According to r2SCAN meta-GGA, the (1 0 0) orthorhombic InAu<sub>2</sub>Sb surface (No. 59) (6.5-Å-thick slab) (remark: doubtful: it includes the strain energy of another functional's geometry) has a surface energy per unit area of 0.7 J/m2.